beta-MoGe2, uniaxial strain ε = +1.6% along [110] by r²SCAN => calculated bandgap energy 0.00 eV; vs measured: unstrained MoGe2 (phase not stated): band gap = 0 eV (metallic, no gap)